First-principles data

In-Ga-O in the amorphous phase (In:Ga at. ratio 1:5), Ga atom (bonded to 4 O; 2.70 Å from the defect) at an O vacancy (charge +2; the missing O was bonded to 4 Ga; nearest metals Ga at 2.1 Å, Ga at 2.3 Å, Ga at 2.4 Å, Ga at 2.7 Å and Ga at 3.1 Å) by r2SCAN (remark: not checked against measurements; a learned potential made the glass; includes a lasting rearrangement of the glass; without the cell's charged background, about 0.2 eV higher per unit of positive charge; with the core hole its sign may differ) → ΔE$_{B}$(Ga 1s, initial state) with respect to the pristine-film Ga average 0.05 eV, Ga 1s BE shift (initial state only, same atom, defective minus pristine) 0.10 eV
Ga$_{2}$O$_{3}$ in the amorphous state, Ga atom (bonded to 5 O; 3.73 Å from the defect) at interstitial H (charge +1; as a hydroxyl; nearest metals Ga at 2.4 Å, Ga at 2.5 Å, Ga at 2.7 Å, Ga at 3.0 Å and Ga at 3.5 Å) by r2SCAN (remark: not checked against measurements; a learned potential made the glass; includes a lasting rearrangement of the glass; without the cell's charged background, about 0.2 eV higher per unit of positive charge; with the core hole its sign may differ) → ΔE$_{B}$(Ga 1s, initial state) with respect to the pristine-film Ga average 0.06 eV, Ga 1s BE shift (initial state only, same atom, defective minus pristine) -0.03 eV
Ga-Zn-O in the amorphous phase (Ga:Zn at. ratio 5:1), Ga atom (bonded to 4 O; 3.60 Å from the defect) at an O vacancy (charge +2; the missing O was bonded to 3 Ga; nearest metals Ga at 1.9 Å, Ga at 2.8 Å, Ga at 2.9 Å, Ga at 3.1 Å and Ga at 3.6 Å) by r2SCAN (remark: not checked against measurements; a learned potential made the glass; includes a lasting rearrangement of the glass; without the cell's charged background, about 0.2 eV higher per unit of positive charge; with the core hole its sign may differ) → ΔE$_{B}$(Ga 1s, initial state) with respect to the pristine-film Ga average -0.15 eV, Ga 1s BE shift (initial state only, same atom, defective minus pristine) -0.19 eV